Computed values

compound	symmetry	case	functional	remark	result
Mg5PdCu4 intermetallic	P4/mmm	(110) face, 6.6 Å thick	HSE06 hybrid DFT	-	calculated band-gap energy 0.0 eV
AsGaIn5NP4	R3	-	PET-OMAD-S (machine-learned potential)	-	isotropic aggregate VS 2.507 km s⁻¹; θD^el 293.4 K
NbPd9Ag2 intermetallic	P4/mmm	point defect Pt_Pd (site 1 of 4), sublattice concentration 1/18	r2SCAN meta-GGA	-	substitution energy -0.4 eV
SnSb3	Pmm2	Bi substituting for Sb (next to 2 Sb and 4 Sn), 1 in 24	r2SCAN meta-GGA	doubtful: the cells may differ in a second way, such as a distortion that only some of them made, so their differences needn't come from the stated change	DOS near EF (about ±0.4 eV) 0.441 states/eV per atom
Mg2Tl intermetallic	P-62m	-	HSEsol	-	calculated band-gap energy 0.0 eV
mercury zinc oxide Hg2ZnO3	Cmc21	(100) face, 5.3 Å thick	DFT (PBEsol)	-	electron affinity 3.8 eV
sodium fluorotitanate	P-31m	-	HSE06 hybrid DFT	-	calculated largest energy gap near the Fermi level 7.264 eV; calculated energy gap between occupied and unoccupied states 7.264 eV
zincblende beryllium polonide(110) slab	-	6.2 Å thick	HSE06 hybrid DFT	-	calculated lowest direct bandgap 2.469 eV
scandium ruthenium silicide Sc4Ru3Si	P4/mmm	(110) face, 9.1 Å thick	DFT (PBEsol)	-	DOS near EF (about ±0.2 eV) 0.811 states/eV per atom
lead tin zinc sulfide PbSn2ZnS4	Cm	-	AM05	-	calculated largest energy gap near the Fermi level 1.079 eV; calculated energy gap between occupied and unoccupied states 1.079 eV
P4N3Cl11	R3	C substituting for N, 1 in 6	r2SCAN+rVV10	doubtful: it includes the strain energy of another functional's geometry	substitution energy 3.6 eV
Ba5SnS6	C2/m	(010) surface, 6.6 Å film	HSE06 hybrid DFT	-	calculated lowest direct bandgap 1.930 eV